{"compound": "Y_Zr in a-ZrB2", "system": "mean value over the sites sampled", "method": "r2SCAN", "remark": "not checked against measurements; a learned potential made the glass; sites were chosen for an easy hop of the host's atom", "vacancy binding energy, Eb, with a neighbouring Zr vacancy (positive if attractive) [eV]": 0.16, "migration energy for exchange with a neighbouring Zr vacancy [eV]": 0.92, "Q − Q_self for the vacancy hop, with Zr as the self-diffusing atom (barrier difference less binding) [eV]": -0.68}
{"compound": "CH4 on Al-terminated D0₂₃-ZrAl3(110)", "method": "r2SCAN+rVV10//rev-vdW-DF2", "remark": "the same calculation in rev-vdW-DF2 missed its lab check", "adsorption energy, with more negative values meaning stronger binding [eV]": -0.13}